- stishovite (SiO2): AM05 (remark: doubtful: it includes the strain energy of another functional's geometry) E − E(P6222) 100.6 meV per atom
- C40 TaSi2 (P6_422): GGA-PBE (remark: doubtful: it includes the strain energy of another functional's geometry) E − E(P6222) -0.01 meV per atom
- LuPO4 (P21/c): GGA-PBEsol E − E(P6222) -1.05 meV per atom
- α-quartz GeO2 (P3_121): SevenNet-0 (machine-learned potential) E − E(P6222) -54.03 meV per atom
- CdF2 (P3121): PET-MAD-S 1.6 (machine-learned potential) E − E(P6222) -171.8 meV per atom
- Mg2Ni (Fm-3m): vdW-DF-C09 (remark: doubtful: it includes the strain energy of another functional's geometry) E − E(P6222) 308.8 meV per atom
- TiO2 (P3_221): Buckingham (force field) E − E(P6222) 0.00 meV per atom